Task: estimate the GGA-PBEsol result for the Fe2BaH6(10-11) surface (#191) (6.2 Å thick film).
Answer: net magnetic moment 0.6 μB/atom

Task: estimate the r²SCAN+D3(BJ)-ATM result for the RhSc4Mg3(1 1 0) surface (#123) (11.5 Å thick film) (remark: doubtful: the cells may be in different spin or electronic states, so their differences needn't come from the stated change).
Answer: net magnetic moment 0.0 μB/atom

Q: What does SOGGA give for MnUBa2S6 (#225)?
A: The net magnetic moment is 0.5 μB/atom.

Task: estimate the r²SCAN result for the Co2CaB2N(1 0 0) surface (#139) (6.9 Å thick film).
Answer: net magnetic moment 0.3 μB/atom

Q: What does r²SCAN give for PuNaKCl6 (#8) (remark: doubtful: the cell isn't fully relaxed)?
A: The net magnetic moment is 0.4 μB/atom.

Task: estimate the r²SCAN result for AgAu2Mn (#119).
Answer: net magnetic moment 1.1 μB/atom

Task: estimate the BEEF-vdW result for RuVTe3 (#148).
Answer: net magnetic moment 0.3 μB/atom

Task: estimate the r²SCAN+rVV10 result for Os2Mn8SiGe (#12).
Answer: net magnetic moment 2.3 μB/atom

Q: What does GGA-PBEsol give for the CoMn3(1 0 0) surface (#139) (3.5 Å thick film)?
A: The net magnetic moment is 3.2 μB/atom.

Task: estimate the HSE result for the Ni2PdPt2Fe5(1 1 0) surface (#123) (3.7 Å thick film).
Answer: net magnetic moment 1.9 μB/atom

Q: What does BEEF-vdW give for the (110) surface of FeRhAl2 (P4/mmm) (4.1 Å film)?
A: The net magnetic moment is 0.6 μB/atom.

Q: What does GGA-PBEsol give for Ru2Ba6N6O (#148)?
A: The net magnetic moment is 0.1 μB/atom.

Task: estimate the rMS-RPBEl result for CoNi3Mn4 (Im-3m).
Answer: net magnetic moment 2.4 μB/atom

Q: What does HSE give for FeLiO3 (#52) (remark: not the ground state)?
A: The net magnetic moment is 0.6 μB/atom.

Task: estimate the SOGGA result for β-CrRbCl3 (#12) (remark: not the ground state).
Answer: net magnetic moment 0.8 μB/atom

Q: What does BLYP give for the D022 Pd3V(1 0 0) surface (#139) (7.6 Å thick film) (remark: not the ground state)?
A: The net magnetic moment is 0.5 μB/atom.

Task: estimate the r²SCAN+rVV10 result for Co2Mo2W (#107).
Answer: net magnetic moment 0.4 μB/atom

Task: estimate the HSE result for the NiRb3O2(1 0 0) surface (#136) (6.2 Å thick film) (remark: doubtful).
Answer: net magnetic moment 0.2 μB/atom

Q: What does GGA-PBEsol give for Pt2CoFe2Mn (#99) (remark: doubtful)?
A: The net magnetic moment is 0.9 μB/atom.

Task: estimate the r²SCAN result for the Fe5O8(1 0 0) surface (#12) (4.8 Å thick film).
Answer: net magnetic moment 1.1 μB/atom

Q: What does GGA-PBEsol give for the AlCo2Ti(1 0 0) surface (#44) (6.2 Å thick film)?
A: The net magnetic moment is 0.2 μB/atom.

Task: estimate the r²SCAN result for the (11-20) surface of Pu2O2S (P-3m1) (7.6 Å film) (remark: doubtful: the cell isn't fully relaxed).
Answer: net magnetic moment 2.0 μB/atom

Q: What does rVV10 give for a freestanding sheet of MnS2O6F2 (#147) (2-layer stack)?
A: The net magnetic moment is 0.5 μB/atom.

Q: What does HSE give for NiIrSr2O6 (#87)?
A: The net magnetic moment is 0.5 μB/atom.

Q: What does PBEsol+SOC give for OsO2Cl2 (#139)?
A: The net magnetic moment is 0.0 μB/atom.

Q: What does vdW-DF-cx give for the Al3Cu2Co(11-20) surface (#156) (4.1 Å thick film) (remark: doubtful)?
A: The net magnetic moment is 0.2 μB/atom.

Q: What does r²SCAN give for CrFePd3Pt3 (Amm2)?
A: The net magnetic moment is 1.0 μB/atom.

Q: What does GGA-PBEsol give for the (110) surface of FePt5Zn4 (P4/mmm) (6.0 Å film)?
A: The net magnetic moment is 0.4 μB/atom.

Task: estimate the r²SCAN result for the Zn2PdCo(1 1 0) surface (#123) (6.2 Å thick film).
Answer: net magnetic moment 0.3 μB/atom

Q: What does GGA-PBEsol give for a (100)-oriented slab of Zn4CdMgO6 (t_film ≈ 13 Å, surface ∥ parent {001}_tet, Ni replacing the outermost Zn)?
A: The net magnetic moment is 0.3 μB/atom.

Q: What does HSE give for the Rh3Mn2Mg(1 1 0) surface (#123) (8.5 Å thick film)?
A: The net magnetic moment is 1.7 μB/atom.

Q: What does HSE give for a (001)-oriented slab of Ni2Pt (approx. thickness 11 Å, Co instead of the outermost Ni) (remark: doubtful: the cells may be in different spin or electronic states, so their differences needn't come from the stated change)?
A: The net magnetic moment is 1.0 μB/atom.